Calculated properties

* Hf2OS (P-6m2): PBE formation energy -1.8 eV per atom
* B4MoW (P-3m1), periodic 4/4 multilayer: PW91 (remark: doubtful: it includes the strain energy of another functional's geometry) formation energy -0.4 eV per atom
* InPSZn (R3m): SevenNet-l3i5 (machine-learned potential) formation energy -0.5 eV per atom
* NbTi5 (Cm): PBE formation energy 0.0 eV per atom